First-principles data

| compound | symmetry | method | electron effective mass [electron masses] |
|---|---|---|---|
| NbAg3O4 | I-42m, No. 121 | AM05 | 0.57 |
| C4H12Cl2PtS2 | P21/c, No. 14 | vdW-DF-C09 | 1.34 |